Computed values

## PS₂SbSe₂ (space group P1)
evGW0@r2SCAN results
calculated smallest direct gap: 2.059 eV